{"formula": "tetragonal Pd3Y2Zn", "sg": "P4/mmm", "xc": "PET-OMat-S (machine-learned potential)", "Voigt–Reuss–Hill shear modulus [GPa]": 30.24, "E_Hill [GPa]": 81.95, "elastic constant C11 [GPa]": 123.8, "elastic constant C12 [GPa]": 74.99, "elastic constant C13 [GPa]": 80.31, "elastic constant C33 [GPa]": 129.8}
{"formula": "monoclinic C6H4BCl3N2Te", "sg": "C2/m", "xc": "LDA", "calculated smallest valence-to-conduction band gap at the same k-point [eV]": 1.289}
{"formula": "monoclinic NiPt4Co2Fe", "sg": "P2/m", "case": "(100) plane strained biaxially by +1%, remaining dimensions unchanged", "xc": "r²SCAN", "net magnetic moment μ [μ_B/atom]": 1.23}
{"formula": "LiP3O8", "sg": "C2/m", "xc": "LDA", "remark": "doubtful", "electron effective mass m* [m_e]": 1.30}
{"formula": "monoclinic TiRuBi2O6", "sg": "C2/m", "case": "under 8 GPa pressure", "xc": "PET-OMat-S (machine-learned potential)", "average volume per atom [Å³/atom]": 12.2}
{"formula": "tetragonal Mg2K3F7", "sg": "I4/mmm", "case": "biaxial ε∥ = -2%, (001) plane", "xc": "r²SCAN", "calculated energy band gap [eV]": 7.87}
{"formula": "trigonal GePt2S4Se2", "sg": "P3m1", "case": "using the SnPt2S4Se2 cell parameters", "xc": "r²SCAN+rVV10", "absorption edge at α = 10 μm⁻¹ [eV]": 1.430, "589 nm reflectivity [%]": 44.49, "real part of the complex refractive index at 589 nm": 4.058, "k at 589 nm": 1.912, "real part of the complex refractive index at 193 nm": 2.147, "k at 193 nm": 1.877}
{"formula": "monoclinic AuSrO2", "sg": "C2/m", "xc": "PBEsol", "ΔEf [eV/atom]": -1.60}
{"formula": "HoSb2O4Cl", "sg": "P4/mmm", "xc": "r²SCAN+SOC", "net magnetic moment μ [μ_B/atom]": 0.49}
{"formula": "cubic nickel oxide", "sg": "Fm-3m", "case": "NM calculation", "xc": "PBEsol", "DOS near EF (about ±0.4 eV) [states/eV per atom]": 0.956, "total energy relative to the FM-initialised calculation [meV per Ni atom]": 14.17}
{"formula": "FeNi6Ge", "sg": "P4/mmm", "xc": "v2-sregTM", "DOS near EF (about ±0.2 eV) [states/eV per atom]": 0.652, "spin polarization around the Fermi energy [%]": -51.59, "highest spin moment of any atom [μ_B]": 2.985}
{"formula": "Ti2VSn", "sg": "Cmcm", "case": "on the lattice of Ti2NbSn", "xc": "PBEsol", "calculated energy band gap [eV]": 0.00}